Simulation summary

We ran TASK on an N dangling bond (backed by two Si) with added H near the interface of SiO2 on Si3N4 (model 2) (1.6 Å into the amorphous Si3N4 from interface 2) (remark: one site in one model; shallow levels aren't counted; a lower structure may be missing) and found that its only stable charge state within the gap of amorphous Si3N4 is 0.00 e.